DFT results

| Formula | System | Functional | Remark | Result |
|---|---|---|---|---|
| a-GaZnO (Ga:Zn = 1:2) | Zn atom (bonded to 4 O; 3.48 Å from the defect) at an O vacancy (charge 0; the missing O was bonded to 1 Ga and 2 Zn; nearest metals Ga at 1.5 Å, Zn at 1.5 Å, Zn at 2.1 Å, Ga at 3.2 Å and Zn at 3.4 Å) | DFT (r2SCAN) | not checked against measurements; a learned potential made the glass; with the core hole its sign may differ | initial-state Zn 1s core-level binding energy shift relative to the Zn average in the defect-free film 0.03 eV; Zn 1s BE shift (initial state only, same atom, defective minus pristine) 0.05 eV |
| F_O in a-InGaZnO4 (cooling rate 270 K/ps) | mean over 3 sites with 1 In + 1 Ga + 1 Zn around the defect's anion | hybrid DFT (HSE06) | a learned potential made the glass; not checked against measurements; a lower hop is often missed; one hop doesn't show how mobile it is | minimum single-hop activation energy for F migration, q = +1 1.28 eV |